Simulation summary

When LaOsSi3 in I4mm (r2SCAN structure) is calculated with PBEsol + Boltzmann transport with a constant mean free path (remark: the same calculation in r2SCAN missed its lab check), the ordinary Hall coefficient R0 at 295 K in a weak field parallel to a (negative for electron-like carriers) is 1.17 ×10⁻¹⁰ m³/C, the normal Hall coefficient at 295 K in a weak magnetic field parallel to c (negative for n-type conduction) is 1.51 ×10⁻¹⁰ m³/C and the ordinary ⟨RH⟩ (295 K, B → 0, orientation average) is 1.28 ×10⁻¹⁰ m³/C.

We ran ωB97M-V//ωB97X-D3(BJ) on the gas-phase dissociation InEt2Cl⁻ → InEtCl⁻ + C2H5 (remark: not checked against measurements) and found that its energy of dissociation at 0 K is 1.22 eV.

When the reaction AlH(CH3)2F* → AlH(CH3)2* + F* on Al/Rh-terminated RhAl(110) is calculated with r²SCAN+rVV10//rev-vdW-DF2 (remark: this method puts whole depositions too far uphill; a pose with a barely broken bond is lower; a bond is so stretched that an adsorbate may be little more than its pieces), the reaction energy E_rxn, non-interacting separate adsorbates is 0.52 eV.

We ran transition-state theory on ωB97M-V//r²SCAN+rVV10 on HfCl4 adsorbed on a full inhibitor layer of trimethoxy(propyl)silane (bound by Si(nPr)(OMe)3 + H* → SiC5H13O2* + CH4O; 2.3 per nm²), less one molecule per cell, on hydroxylated monoclinic ZrO2 (-111) surface with a bridging OH density of 4.5 nm⁻² (1.33 nm² supercell, gas pressure 10 Pa) (remark: not checked against measurements; with estimated vibrations) and found that its log10(θ) at adsorption-desorption equilibrium for the intact molecule, 250 °C, reactions ignored is 0.0.

When nitrogen adatom on the (111) face of NiSi with both nickel and silicon in the terminating layer is calculated with rev-vdW-DF2 (remark: this method missed its lab check), the formation energy with NH3(g) and H2(g) as reference states is 0.13 eV.

We ran PBEsol ΔSCF on r²SCAN geometries on Sn on Ga's site next to a vacancy of Ga in InGaZnO4 in P2/m (Ga and Zn ordered in rows, charge -2, atom: O with 2 Zn at 1.91 Å and 1 Sn at 1.98 Å, 2.0 Å from the defect) (remark: such values missed their lab check) and found that its O 1s BE shift referenced to the same crystallographic site in the pristine host is -1.11 eV and its O 1s core-level binding energy shift relative to the average over O sites in the perfect crystal is -1.01 eV.

We ran RPBE on pseudomorphic Ag on Pt(111) (remark: the same calculation in r2SCAN+rVV10 missed its lab check on wetting) and found that its formation energy per atom of monolayer 1 relative to the unstrained bulk metal (negative = wetting) is -0.25 eV, its formation energy per atom of monolayer 2 relative to the unstrained bulk metal is 0.00 eV, its formation energy per atom of monolayer 3 relative to the unstrained bulk metal is 0.06 eV, its formation energy of the first monolayer per unit area, from the bulk metal and the bare substrate is -0.59 J/m2, its energy released per atom on forming the first monolayer from free gas-phase atoms (positive if exothermic) is 2.27 eV and its energy of the substrate-capped first monolayer relative to the uncapped overlayer, per film atom is 0.09 eV.

We ran rev-vdW-DF2//r²SCAN+rVV10 on the reaction O-H* + Ru(dmpd)2 → O-Ru(dmpd)* + Hdmpd (Ru(dmpd)2 = bis(2,4-dimethylpentadienyl)ruthenium) on β-Si3N4(0001) with 6.0 OH and 6.0 NH per nm² (1.50 nm² cell) (remark: r2SCAN+rVV10 missed its lab check on barriers; a lower path may exist; the saddle may be that of another motion; the slab has a lower form) and found that its activation barrier from the adsorbed state is 0.98 eV and its transition-state level, with the zero of energy at the separated reactants is 0.21 eV.

We ran ωB97M-V without VV10//ωB97X-D3(BJ) on gaseous Si(vinyl)F3 (name: trifluoro(vinyl)silane) and found that its permanent dipole moment is 2.62 D.

When Ti_C in diamond (carbon) (charge -1, spin 1/2, about D2d symmetry, nucleus: C with 4 C at 1.54 Å, 4.36 Å from the atom with the most spin, mean of 8 alike) is calculated with r²SCAN on HSE06 geometries, the spin density integrated over the atom's Voronoi cell is 0.002 electrons.

We ran r2SCAN meta-GGA on tantalum metal in Im-3m, cubic (fully relaxed (110)[1-11] shear deformation) (remark: the structure may change to another form before the highest stress) and found that its strain normal to the shear plane at 12.2% shear strain is -0.3 %, its strain normal to the shear plane at 14% shear strain is -0.4 %, its strain normal to the shear plane at 17.5% shear strain is -0.1 %, its strain normal to the shear plane at 21% shear strain is 0.6 %, its strain normal to the shear plane at 22.8% shear strain is 0.9 % and its strain normal to the shear plane at 24.5% shear strain is 1.4 %.

When an interstitial Cu impurity in carbon-doped silicon oxide (SiCOH) with 2 CH3 per 3 Si (q = +2, ensemble mean over amorphous models, lowest-energy site in each) is calculated with r2SCAN meta-GGA (remark: the glass is a bond-switching model), the electrons lost by Cu according to Bader charge analysis is 1.25 e and the total magnetization is 1 μB.

We ran B2GP-PLYP-D3(BJ)//ωB97X-D3(BJ) on the gas-phase dissociation HfCl(OMe)2 → HfCl(OMe) + OCH3 (remark: not checked against measurements; the spin-orbit correction may lower a closed shell slightly too much) and found that its bond dissociation energy D_0 is 5.09 eV.

When the reaction Ti(N(CH3)2)Cl* → Ti(N(CH3)2)* + Cl* on Si-terminated C49-TiSi2(021) (axes a < c < b) is calculated with harmonic transition-state theory on RPBE//rev-vdW-DF2, the log10 k_fwd (s⁻¹) at 200 °C is 10.0, the log10 k_fwd (s⁻¹) at 300 °C is 10.6, the log10 k_fwd (s⁻¹) at 400 °C is 11.1 and the log10 of the site-normalized backward rate constant in s⁻¹ at unit coverages, 300 °C is 9.1.

When the reaction Si-O + NH3 → Si-NH2 + H-O of one molecule with one Si-O bond in OSG (SiCOH) with two methyl groups per three Si atoms (modeled as Si27C18O45H54) (product structure from scission of a representative 1.61 Å bond in a 145° Si–O–Si bridge, target Si originally bound to 4 O, departing O to 2 Si) is calculated with r²SCAN+rVV10 (remark: the glass is a bond-switching model), the Bader charge on Si at the site of attack is 3.24 e, the partial charge (Bader) on the leaving O is -1.49 e, the AIM charge on the nitrogen atom from the reactant molecule is -1.63 e and the net atomic charge of the transferred H from Bader analysis is 0.65 e.

We ran ωB97M-V/SMD//B3LYP-D4 on the aqueous reaction HF + H15FSi10 (SMILES F[SiH]1[SiH]2[SiH2][SiH]3[SiH2][SiH]([SiH2]2)[SiH2][SiH]1[SiH2]3) → H16F2Si10 (SMILES F[SiH](F)[SiH]1[SiH2][SiH]2[SiH2][SiH2][SiH2][SiH]([SiH2]2)[SiH2]1) (1 molar in pure water, molecules treated as undissociated, explicit solvent omitted) (remark: checked against only a few measurements; the continuum hydrates HF too weakly) and found that its Gibbs free energy change for the reaction at 25 °C is -91.9 kJ/mol and its electronic reaction energy is -123.2 kJ/mol.

When the dissociation of an isolated RuH(CO)4 molecule into Ru(CO)4 and H⁻ upon capture of a free electron is calculated with B2GP-PLYP-D3(BJ)//ωB97X-D3(BJ) (remark: not checked against measurements), the thermodynamic threshold energy at 0 K is 1.61 eV.

When an O atom (bonded to 4 In at 2.09 to 2.42 Å) in a-InGaZnO (In:Ga:Zn = 3:2:1) (sample 1, generated by quenching, no defect introduced) is calculated with r²SCAN with semicore states (remark: such values missed their lab check; a learned potential made the glass), the ¹⁷O quadrupolar coupling constant C_Q is 3.05 MHz.

When single Cd atom on free-standing graphene with a C monovacancy (adsorption configuration, supercell of 71 atoms excluding the adatom) is calculated with r²SCAN+rVV10, the work function on the adatom side of the sheet is 4.27 eV.

When Al5W in P6322, hexagonal (W-rich by 0.2 at.%) is calculated with r²SCAN + transition-state theory with r²SCAN vibrations (remark: this method missed its lab check on diffusion in compounds; a lower path may exist), the diffusion activation energy Q of W in the c direction at 300 °C (net atomic transport, not tracer) is 3.24 eV, the log₁₀(Dc / cm² s⁻¹) for net W transport at 100 °C (non-tracer) is -47.3, the log₁₀(Dc / cm² s⁻¹) for net W transport at 300 °C (non-tracer) is -32.0, the log₁₀(Dc / cm² s⁻¹) for net W transport at 400 °C (non-tracer) is -27.8, the Arrhenius pre-exponential term for net W transport diffusivity along [001], not tracer diffusivity is 0.0003 cm²/s and the c-axis diffusion activation volume of W for net transport, not tracer diffusion is 0.78 atomic volumes.

When the aqueous cleavage of the Ga-O bond of [Ga(OH)3-OSi(OH)3]⁻ (a cluster model of a silicate of Ga) by H2O2 (keeping its O-O bond) (3 additional explicit H₂O, etchant at 1 mol L⁻¹, path starting with binding of the new group at the metal center) is calculated with r²SCAN-D4/SMD//B3LYP-D4 (remark: this method missed its lab check; includes the metal's uptake of water; the metal may hold too few waters; forms with a further bridge, which can be much lower, were left out), the free energy of the product complex with respect to the isolated reactants at 25 °C is 4.2 kJ/mol.

When the electron-induced dipolar dissociation of gaseous SiH2Cl into H⁻ and SiHCl⁺ is calculated with PBE0-D3(BJ)//ωB97X-D3(BJ) (remark: not checked against measurements), the thermodynamic threshold energy at 0 K is 11.00 eV.

When a nearest-neighbor Fe_Ga–H_i pair in gallium(III) nitride (charge 0, spin 2, about Cs symmetry, nucleus: Ga with 4 N at 1.92 to 1.96 Å, 3.4 Å from the atom with the most spin) is calculated with HSE06 hybrid DFT (remark: the isotropic part lacks core polarization), the ⁶⁹Ga isotropic hyperfine coupling is 11.8 MHz and the ⁶⁹Ga anisotropic hyperfine parameter b (A∥ = a + 2b) is 1.13 MHz.

We ran ωB97X-D3(BJ) on the ligand redistribution SnCl2(g) + BH3(g) → SnHCl(g) + BH2Cl(g) and found that its newly formed Sn–H bond distance in product 1 is 1.77 Å, its Mayer bond order of the new Sn-H bond in the first product is 0.96 and its Sn Hirshfeld charge (first product) is 0.39 e.